crystal & space group & theory & refractive index n$_a$ at 589 nm & refractive index along the b axis at 589 nm & refractive index along the c axis at 589 nm \\
\hline
intermetallic LiCaBi & Pnma, no. 62 & r²SCAN shifted to the HSE06 gap + SOC & 4.02 & 3.93 & 4.11 \\